First-principles data

Formula & Space group & Functional & Result \\
\hline
NpUK$_{2}$S$_{4}$ & No. 10 & r2SCAN+rVV10 & minimum uranium–sulfur bond distance d$_{min}$ 2.82 Å; minimum neptunium–sulfur bond distance d$_{min}$ 2.83 Å; minimum potassium–sulfur bond distance d$_{min}$ 3.18 Å \\
AlInMgO$_{4}$ & No. 91 & r²SCAN & minimum aluminum–oxygen bond distance d$_{min}$ 1.92 Å; minimum magnesium–oxygen bond distance d$_{min}$ 1.99 Å; minimum indium–oxygen bond distance d$_{min}$ 2.15 Å \\
Co$_{4}$TaYB$_{4}$ & No. 123 & r²SCAN & d$_{NN}$(B–B) 1.86 Å; minimum cobalt–boron bond distance d$_{min}$ 1.98 Å; minimum tantalum–boron bond distance d$_{min}$ 2.61 Å; minimum yttrium–boron bond distance d$_{min}$ 2.83 Å \\
Co$_{9}$PrSi$_{4}$ & No. 140 & r²SCAN & d$_{NN}$(Co–Co) 2.27 Å; minimum cobalt–silicon bond distance d$_{min}$ 2.31 Å; minimum praseodymium–cobalt bond distance d$_{min}$ 3.14 Å \\